Calculated properties

ZnSb2Te in R3m, Br substituting for Te, 1 in 7 by BEEF-vdW => energy of substitution -0.38 eV
GeSb$_{2}$Se$_{2}$Te$_{2}$ in Cm, substitutional sulfur on the tellurium site (next to 3 Ge and 3 Sb), 1-in-12 replacement by GAM (remark: doubtful: it includes the strain energy of another functional's geometry) => energy of substitution -0.16 eV
beryllium telluride in R-3m, substitutional bismuth on the tellurium site, 1-in-26 replacement by r2SCAN+D3(BJ) => energy of substitution 2.21 eV
magnesium lanthanum ruthenium germanide MgLaRu$_{2}$Ge$_{2}$ in P4mm, substitutional copper on the ruthenium site, 1-in-8 replacement by DFT-r2SCAN => energy of substitution 1.28 eV
YHfGe in P4/nmm, Ti substituting for Hf, 1 in 8 by DFT-PBEsol => energy of substitution -0.09 eV
Mg-Au-Sn compound MgAu$_{2}$Sn in P4/mmm, substitutional indium on the gold site, 1-in-16 replacement by SCAN (remark: doubtful: it includes the strain energy of another functional's geometry) => energy of substitution 0.73 eV
SrPdBi2O6 in R3, Sb substituting for Bi (site 2 of 2), 1 in 8 by PET-OMat-S+D3(BJ) (machine-learned potential) => energy of substitution 0.23 eV
A15 trichromium silicide, substitutional sodium on the chromium site, 1-in-24 replacement by DFT-PBEsol => energy of substitution 4.77 eV
Ir-Co-Ga compound IrCoGa$_{2}$ in P4/mmm, substitutional rhodium on the cobalt site, 1-in-8 replacement by DFT-PBEsol => energy of substitution -0.65 eV
lanthanum titanium antimonide La$_{3}$TiSb$_{5}$ in P6$_{3}$/mcm, substitutional arsenic on the antimony site (8-fold site), 1-in-20 replacement by MACE-MPA-0 (machine-learned potential) => energy of substitution -0.17 eV
Ti-Ir-Zn compound TiIrZn$_{2}$ in F-43m, substitutional tantalum on the titanium site, 1-in-8 replacement by TM (remark: doubtful: it includes the strain energy of another functional's geometry) => energy of substitution 0.61 eV
η-Ti$_{3}$N$_{2}$, substitutional oxygen on the nitrogen site, 1-in-14 replacement by DFT-PBEsol => energy of substitution -1.34 eV
ordered Cd$_{0.25}$Zn$_{0.75}$Se in P-4m2, substitutional phosphorus on the selenium site (next to 4 Zn), 1-in-16 replacement by DFT-r2SCAN => energy of substitution 2.11 eV
nickel aluminum germanide Ni$_{5}$Al$_{2}$Ge in C2/m, substitutional copper on the aluminum site, 1-in-8 replacement by DFT-r2SCAN => energy of substitution 0.82 eV
rhodium silicide Rh$_{3}$Si in I4/mcm, substitutional aluminum on the silicon site, 1-in-8 replacement by r2SCAN+SOC => energy of substitution 0.21 eV
Mg-Sc-Cu compound Mg$_{2}$Sc$_{3}$Cu in P4/mmm, substitutional lithium on the magnesium site, 1-in-8 replacement by DFT-HSE06 => energy of substitution 0.58 eV
niobium vanadium carbide NbVC in P3m1, substitutional germanium on the carbon site (next to 6 V), 1-in-12 replacement by DFT-HSE06 => energy of substitution 3.79 eV
calcium iridium indium nitride Ca$_{2}$IrInN in P4/mmm, substitutional carbon on the nitrogen site, 1-in-6 replacement by DFT-PBEsol => energy of substitution 1.12 eV
strontium tin oxide in R-3c, substitutional silicon on the tin site, 1-in-8 replacement by WC (remark: doubtful: it includes the strain energy of another functional's geometry) => energy of substitution -2.82 eV
silver manganese fluoride Ag$_{2}$MnF$_{5}$ in C2/c, substitutional mercury on the silver site, 1-in-8 replacement by MS0 (remark: doubtful: it includes the strain energy of another functional's geometry) => energy of substitution 0.08 eV
beta-KP$_{2}$SbSe$_{6}$, substitutional strontium on the potassium site, 1-in-4 replacement by DFT-r2SCAN => energy of substitution -1.07 eV
scandium bismuth selenide Sc$_{2}$BiSe in R-3m, substitutional titanium on the scandium site, 1-in-14 replacement by DFT-PBEsol => energy of substitution 1.29 eV
NbS$_{2}$Br$_{2}$, substitutional tellurium on the bromine site in a sheet, 1-in-12 replacement by r2SCAN+D3(BJ)-ATM (remark: doubtful: it includes the strain energy of another functional's geometry) => energy of substitution 2.11 eV
bismuth indium selenide BiIn$_{3}$Se$_{6}$ in P2$_{1}$/m, substitutional lead on the indium site (site 2 of 3), 1-in-12 replacement by SevenNet-0+D3(BJ) (machine-learned potential) => energy of substitution 0.54 eV